Computed values

Calculations on the reaction HfCp2Me2 → HfC11H13* + CH3* (HfCp2Me2 = bis(cyclopentadienyl)dimethylhafnium) at a full inhibitor layer of acetic acid (bound by AcOH → C2H3O2* + ½ H2; 6.7 per nm²), less one molecule per cell, on clean Cu(111) (1.48 nm² cell) with r2SCAN+rVV10 (remark: not checked against measurements; an unconfirmed saddle; the inhibitors move aside, over an unknown barrier) yield an apparent activation energy relative to the separated reactants of 1.30 eV, a surface reaction barrier starting from the adsorbed state of 1.89 eV and an inhibitor-induced shift in transition-state energy (inhibited minus uninhibited surface, each at its best site) of 1.63 eV.
Calculations on the reaction CHO2* + H2O → HCOOH + OH* at a full inhibitor layer of HCOOH (bound by HCOOH + OH* → CHO2* + H2O; 6.7 per nm²) on amorphous HfO2 with 6.7 OH per nm² (1.19 nm² cell, gas at 10 Pa) with transition-state theory on ωB97M-V//r2SCAN+rVV10 (remark: r2SCAN+rVV10 missed its lab check on layers' densities and losses; a higher saddle may lie on the way; an unconfirmed saddle; one patch of a glass that a learned potential made; with estimated vibrations) yield an Arrhenius activation energy at 250 °C, relative to the adsorbed state of 1.27 eV, a log10 of the forward rate constant from the adsorbed state (s⁻¹) at 250 °C of 3.1, a log10 of the rate constant of the reverse reaction in s⁻¹ at 250 °C of 8.2 and a log10 of the probability of reaction per gas-surface collision at 250 °C of -7.6.
Calculations on the reaction Ru(tmm)(CO)3 → Ru(tmm)(CO)2* + CO* (Ru(tmm)(CO)3 = tricarbonyl(trimethylenemethane)ruthenium) at a full inhibitor layer of pinacolborane (bound by HBpin → BC6H12O2* + ½ H2; 2.5 per nm²) on clean Ru(0001) (1.57 nm² cell) with optB88-vdW//r2SCAN+rVV10 (remark: not checked against measurements; the inhibitors move aside, over an unknown barrier; the top may be a constrained point on the way into the layer) yield an apparent activation energy relative to the separated reactants of 3.21 eV and an inhibitor-induced shift in transition-state energy (inhibited minus uninhibited surface, each at its best site) of 6.36 eV.
With transition-state theory on r2SCAN+rVV10, we obtain for the reaction [C4H9S]* + Ru(acac)2(CO)2 → [C4H9S]Ru(acac)2(CO)* + CO (Ru(acac)2(CO)2 = bis(acetylacetonato)dicarbonylruthenium) at a full inhibitor layer of butanethiol (bound by BuSH → C4H9S* + ½ H2; 5.6 per nm²), less one molecule per cell, on bare TiN(100) (1.78 nm² cell, gas at 10 Pa) (remark: not checked against measurements; a higher saddle may lie on the way; a structure isn't fully relaxed; from a constrained structure, not a true saddle; the products lie above the transition state; the reference layer relaxed to a lower form; with estimated vibrations) a log10 of the probability of reaction per gas-surface collision at 250 °C of -36.2.